Simulation summary

Task: estimate the r2SCAN+rVV10//rev-vdW-DF2 result for the reaction Ru(EtCp)2* → Ru(cyclo[C(CH2CH3)CCHCHCH])(EtCp)* + H* on Ru(10-15) precovered with 5.9 NH per nm² (1.69 nm² cell) (remark: the same calculation in rev-vdW-DF2 missed its lab check on clean surfaces' barriers; the layer rearranges into a higher form than its reference, and a lower one may exist; an adsorbate's ring lies on the surface, and has nearly left its metal; an adsorbed state may be short-lived; the search may have missed a lower arrangement of the layer; the barrier may be too low, as DFT didn't follow the whole path).
Answer: forward activation barrier from the adsorbed reactant 0.29 eV

Q: What does DD-r2SCAN give for silicon incorporated on the yttrium sublattice in cubic Y2O3 (on the Y site with 6 O neighbours at a mean 2.28 Å, net spin 0 μB at charge -1 and 1 μB at charge -2, in a metastable form at charge -2) (remark: it has rearranged away from the named sites; from an extrapolated curve; such values missed their lab check)?
A: The Franck–Condon shift d_FC in charge state -2, from the geometry of charge state -1 is 1.15 eV and the S_HR in charge state -2, from the geometry of charge state -1 is 31.

Q: What does r2SCAN+rVV10 give for the removal of one surface atom as SiO(g) on asymmetric-dimer Si0.5Ge0.5(100)-p(2×2) dosed from the pristine state to 3.3 adsorbed O per nm² (1.23 nm² cell) (remark: not checked against measurements; a rebuilt layer, which a real surface needn't reach; an upper bound; one random arrangement of the alloy)?
A: The ΔE_rem (minimum over sites found, any ligands supplied by the surface) is 3.73 eV.

Q: What does DD-r2SCAN give for aluminum incorporated on the carbon sublattice in 4H-SiC (on the hexagonal site of C, net spin 2 μB at charge +1 and 1 μB at charge 0) (remark: the same atoms are lower as another defect; the spin is unsure; such barriers missed their lab check, and real ones can be far lower)?
A: The Marcus-theory energy barrier to electron capture, initial charge +1 is 1.73 eV and the nonradiative hole capture barrier in the Marcus approximation, charge state 0 before capture is 0.77 eV.